DFT results

Q: What does r2SCAN+rVV10 with HSE06 band edges give for Nᵢ in zinc-blende indium monoantimonide (under the most favourable growth conditions for the dopant, Δμ_N = -1.03 eV relative to the elemental phase) (remark: an unsure finite-size correction; a lower state may be missing; not checked against measurements)?
A: The formation energy in the +1 charge state with the Fermi level at the valence band maximum is 3.72 eV, the formation energy in the 0 charge state with the Fermi level at the valence band maximum is 3.87 eV, the formation energy in the -1 charge state with the Fermi level at the valence band maximum is 4.47 eV and the defect formation enthalpy with the Fermi energy at midgap is 3.87 eV.

Q: What does r2SCAN with HSE06 band edges give for Ga_C in 4H-carborundum (at the 2b Wyckoff position, CN = 4 (Si), d_avg = 1.88 Å, growth conditions most favourable for incorporation, Δμ(Ga) = 0 eV, Δμ(C) = -0.59 eV, zero = pure element) (remark: not converged with the cell's size; not checked against measurements)?
A: The formation energy in the +2 charge state with the Fermi level at the valence band maximum is 3.98 eV, the formation energy in the +1 charge state with the Fermi level at the valence band maximum is 4.70 eV, the formation energy in the 0 charge state with the Fermi level at the valence band maximum is 6.02 eV, the formation energy in the -1 charge state with the Fermi level at the valence band maximum is 7.82 eV and the defect formation enthalpy with the Fermi energy at midgap is 6.02 eV.

Q: What does r2SCAN with HSE06 band edges give for Nᵢ in ferroelectric lithium metaniobate (under the most favourable growth conditions for the dopant, Δμ_N = -1.03 eV relative to the elemental phase) (remark: a lower state may be missing; not checked against measurements)?
A: The formation energy in the -3 charge state with the Fermi level at the valence band maximum is 16.52 eV.

Task: estimate the r2SCAN+rVV10 with HSE06 band edges result for Alᵢ in zinc-blende indium monophosphide (under the most favourable growth conditions for the dopant, Δμ_Al = -0.76 eV relative to the elemental phase) (remark: a lower state may be missing; an unsure finite-size correction; not checked against measurements).
Answer: formation energy in the +3 charge state with the Fermi level at the valence band maximum 0.45 eV and defect formation enthalpy with the Fermi energy at midgap 2.57 eV

Task: estimate the r2SCAN with HSE06 band edges result for Fᵢ in anatase (titanium(IV) oxide) (under the most favourable growth conditions for the dopant, Δμ_F = -2.7 eV relative to the elemental phase) (remark: a lower state may be missing; the guest may have taken a host atom's site; not checked against measurements).
Answer: formation energy in the +2 charge state with the Fermi level at the valence band maximum -0.59 eV, formation energy in the +1 charge state with the Fermi level at the valence band maximum 0.14 eV and defect formation enthalpy with the Fermi energy at midgap 1.95 eV

Q: What does r2SCAN with HSE06 band edges give for Mgᵢ in quartz (silicon(IV) oxide) in P3₂21, trigonal (under the most favourable growth conditions for the dopant, Δμ_Mg = -1.75 eV relative to the elemental phase) (remark: a lower state may be missing; not checked against measurements)?
A: The formation energy in the +1 charge state with the Fermi level at the valence band maximum is -0.60 eV and the formation energy in the 0 charge state with the Fermi level at the valence band maximum is 4.56 eV.

Task: estimate the r2SCAN with HSE06 band edges result for Li_Zn in sphalerite zinc monoselenide (growth conditions chosen to minimise the dopant's formation energy, chemical potentials of -2.15 eV (Li) and -1.7 eV (Zn) referenced to the elements) (remark: not checked against measurements).
Answer: formation energy in the +1 charge state with the Fermi level at the valence band maximum 1.47 eV, formation energy in the -1 charge state with the Fermi level at the valence band maximum 1.20 eV and defect formation enthalpy with the Fermi energy at midgap -0.01 eV

Q: What does r2SCAN with HSE06 band edges give for Ag_Y in cubic yttrium sesquioxide (Wyckoff site 8a, coordination number 6 with O ligands, mean distance 2.28 Å, optimal growth conditions for this dopant, elemental-referenced chemical potentials 0 eV (Ag) and -8.04 eV (Y)) (remark: an unsure finite-size correction; not checked against measurements)?
A: The formation energy in the -4 charge state with the Fermi level at the valence band maximum is 18.47 eV.

Task: estimate the r2SCAN with HSE06 band edges result for Re_Si in sinoite (disilicon dinitride oxide) (growth conditions chosen to minimise the dopant's formation energy, chemical potentials of 0 eV (Re) and -1.69 eV (Si) referenced to the elements) (remark: an unsure finite-size correction; not checked against measurements).
Answer: formation energy in the +3 charge state with the Fermi level at the valence band maximum 1.46 eV, formation energy in the -3 charge state with the Fermi level at the valence band maximum 19.76 eV and formation energy in the -4 charge state with the Fermi level at the valence band maximum 26.13 eV

Task: estimate the r2SCAN with HSE06 band edges result for C on O's site in tetragonal BaTiO3 in P4mm (on the 2c site with 2 Ti neighbours at a mean 1.99 Å, in the growth that favours it most, with chemical potentials relative to the elements of 0 eV for C and -4.55 eV for O) (remark: the perfect host is probably unstable at 0 K; not checked against measurements).
Answer: formation energy in the +4 charge state with the Fermi level at the valence band maximum -6.15 eV, formation energy in the +3 charge state with the Fermi level at the valence band maximum -3.25 eV, formation energy in the +2 charge state with the Fermi level at the valence band maximum -1.27 eV, formation energy in the +1 charge state with the Fermi level at the valence band maximum 1.08 eV, formation energy in the 0 charge state with the Fermi level at the valence band maximum 3.33 eV and formation energy in the -1 charge state with the Fermi level at the valence band maximum 5.78 eV

Q: What does r2SCAN with HSE06 band edges give for Si_N in Al₃N₄Y in Cm, monoclinic (chemically ordered alloy, host site 2a with 4-fold Al coordination, d_avg = 2.02 Å, in the growth limit that most favors the defect, μ_Si = -0.2 eV and μ_N = -2.3 eV vs. the elements) (remark: a lower state may be missing; the host itself is unstable; the chemical potentials are unsure; an unsure finite-size correction; not checked against measurements)?
A: The formation energy in the +4 charge state with the Fermi level at the valence band maximum is -4.69 eV.

Task: estimate the r2SCAN with HSE06 band edges result for Fᵢ in m-hafnium(IV) oxide (under the most favourable growth conditions for the dopant, Δμ_F = -2.79 eV relative to the elemental phase) (remark: a lower state may be missing; the guest may have taken a host atom's site; not checked against measurements).
Answer: formation energy in the +1 charge state with the Fermi level at the valence band maximum 0.78 eV

Q: What does r2SCAN with HSE06 band edges give for interstitial Si in wurtzite BeO in P63mc (in the growth that favours it most, with chemical potentials relative to the elements of 0 eV for Si) (remark: a lower state may be missing; not converged with the cell's size; an unsure finite-size correction; not checked against measurements)?
A: The formation energy in the -3 charge state with the Fermi level at the valence band maximum is 34.79 eV and the formation energy in the -4 charge state with the Fermi level at the valence band maximum is 42.24 eV.

Q: What does r2SCAN with HSE06 band edges give for Ptᵢ in alpha-trisilicon tetranitride (under the most favourable growth conditions for the dopant, Δμ_Pt = -0.36 eV relative to the elemental phase) (remark: a lower state may be missing; an unsure finite-size correction; not checked against measurements)?
A: The formation energy in the +3 charge state with the Fermi level at the valence band maximum is 1.48 eV, the formation energy in the +2 charge state with the Fermi level at the valence band maximum is 1.30 eV and the formation energy in the -4 charge state with the Fermi level at the valence band maximum is 25.69 eV.

Q: What does HSE give for interstitial Cl in MgAl2O4 spinel in Fd-3m (with the pure elements as reservoirs) (remark: a lower state may be missing; not converged with the cell's size; the guest may have taken a host atom's site; not checked against measurements)?
A: The formation energy in the -1 charge state with the Fermi level at the valence band maximum is 10.19 eV.

Task: estimate the r2SCAN+rVV10 with HSE06 band edges + a hydrogenic model with r2SCAN's band mass result for Cl_Te in α-germanium(II) telluride in R3m, rhombohedral (growth conditions chosen to minimise the dopant's formation energy, chemical potentials of -1.44 eV (Cl) and -0.08 eV (Te) referenced to the elements) (remark: not checked against measurements).
Answer: formation energy in the 0 charge state with the Fermi level at the valence band maximum 1.48 eV

Q: What does r2SCAN with HSE06 band edges give for Moᵢ in zinc-blende gallium monoarsenide (under the most favourable growth conditions for the dopant, Δμ_Mo = -0.13 eV relative to the elemental phase) (remark: a lower state may be missing; an unsure finite-size correction; not checked against measurements)?
A: The formation energy in the +3 charge state with the Fermi level at the valence band maximum is 2.87 eV.

Q: What does r2SCAN with HSE06 band edges + a polaron self-interaction correction give for Mg_Ta in B-ditantalum pentoxide (growth conditions chosen to minimise the dopant's formation energy, chemical potentials of -5.48 eV (Mg) and -8.07 eV (Ta) referenced to the elements) (remark: not checked against measurements)?
A: The formation energy in the -2 charge state with the Fermi level at the valence band maximum is 7.87 eV.

Task: estimate the r2SCAN+rVV10 with HSE06 band edges result for Mg_Sb in rhombohedral diantimony tritelluride in R3̄m, rhombohedral (growth conditions chosen to minimise the dopant's formation energy, chemical potentials of -1.96 eV (Mg) and -0.19 eV (Sb) referenced to the elements) (remark: an unsure finite-size correction; not checked against measurements).
Answer: formation energy in the -1 charge state with the Fermi level at the valence band maximum 0.14 eV and defect formation enthalpy with the Fermi energy at midgap -0.07 eV

Task: estimate the r2SCAN with HSE06 band edges result for Cr_Si in zinc-blende GeSi (growth conditions chosen to minimise the dopant's formation energy, chemical potentials of -0.79 eV (Cr) and 0 eV (Si) referenced to the elements) (remark: not checked against measurements).
Answer: formation energy in the 0 charge state with the Fermi level at the valence band maximum 2.74 eV, formation energy in the -1 charge state with the Fermi level at the valence band maximum 3.50 eV, formation energy in the -2 charge state with the Fermi level at the valence band maximum 4.79 eV and defect formation enthalpy with the Fermi energy at midgap 2.74 eV

Q: What does r2SCAN+rVV10 with HSE06 band edges give for Oᵢ in diarsenic triselenide in C2/m, monoclinic (under the most favourable growth conditions for the dopant, Δμ_O = -1.96 eV relative to the elemental phase) (remark: a lower state may be missing; not checked against measurements)?
A: The formation energy in the 0 charge state with the Fermi level at the valence band maximum is 1.35 eV, the formation energy in the -1 charge state with the Fermi level at the valence band maximum is 2.10 eV, the formation energy in the -2 charge state with the Fermi level at the valence band maximum is 2.50 eV and the defect formation enthalpy with the Fermi energy at midgap is 1.35 eV.

Task: estimate the r2SCAN with HSE06 band edges result for Cr_Pb in tetragonal perovskite lead(II) titanate (growth conditions chosen to minimise the dopant's formation energy, chemical potentials of -2.1 eV (Cr) and 0 eV (Pb) referenced to the elements) (remark: not checked against measurements).
Answer: formation energy in the +4 charge state with the Fermi level at the valence band maximum -1.22 eV, formation energy in the +3 charge state with the Fermi level at the valence band maximum -1.79 eV, formation energy in the +2 charge state with the Fermi level at the valence band maximum -0.33 eV, formation energy in the +1 charge state with the Fermi level at the valence band maximum 0.19 eV, formation energy in the 0 charge state with the Fermi level at the valence band maximum 1.74 eV and defect formation enthalpy with the Fermi energy at midgap 1.72 eV

Task: estimate the r2SCAN with HSE06 band edges result for P_Mg in magnesium monoxide in Fm3̄m, cubic (growth conditions chosen to minimise the dopant's formation energy, chemical potentials of 0 eV (P) and -2.1 eV (Mg) referenced to the elements) (remark: an unsure finite-size correction; not checked against measurements).
Answer: formation energy in the +3 charge state with the Fermi level at the valence band maximum -5.99 eV and defect formation enthalpy with the Fermi energy at midgap 3.82 eV

Task: estimate the HSE result for P_O in sapphire (aluminum(III) oxide) (μi = μi(pure element) for every species) (remark: not checked against measurements).
Answer: formation energy in the 0 charge state with the Fermi level at the valence band maximum 10.86 eV and formation energy in the -1 charge state with the Fermi level at the valence band maximum 15.24 eV